crystal  space group  system  theory  remark  result
Al8Mo3  C2/m, No. 12  chemical (antisite) disorder, long-range order parameter S = 0.75, with 1 fully ordered and 0 fully disordered  DFT-PBEsol  a cell changed shape, which a film might not allow  typical nearest-neighbour Mo–Mo separation 3.00 Å; typical distance d(Mo–Al) to the closest Al atom 2.60 Å; typical nearest-neighbour Al–Al separation 2.66 Å
Al5Mo  R-3c, No. 167  randomly distributed Al_Mo substitutional defects, concentration 38% on the molybdenum sublattice, 6.2 per 100 sites overall  DFT-PBEsol  -  typical nearest-neighbour Mo–Mo separation 4.88 Å; typical distance d(Mo–Al) to the closest Al atom 2.73 Å; typical nearest-neighbour Al–Al separation 2.74 Å
MoSi2  I4/mmm, No. 139  chemical (antisite) disorder, long-range order parameter S = 0.76, with 1 fully ordered and 0 fully disordered  DFT-PBEsol  -  typical nearest-neighbour Mo–Mo separation 3.00 Å; typical distance d(Mo–Si) to the closest Si atom 2.53 Å; typical nearest-neighbour Si–Si separation 2.52 Å
AlRu  Pm-3m, No. 221  randomly distributed Mo_Al substitutional defects, concentration 6% on the aluminum sublattice, 2.8 per 100 sites overall  DFT-PBEsol  -  typical nearest-neighbour Mo–Mo separation 4.73 Å; typical distance d(Mo–Al) to the closest Al atom 2.96 Å; typical distance d(Mo–Ru) to the closest Ru atom 2.56 Å; typical nearest-neighbour Al–Al separation 2.96 Å; typical distance d(Al–Ru) to the closest Ru atom 2.57 Å; typical nearest-neighbour Ru–Ru separation 2.97 Å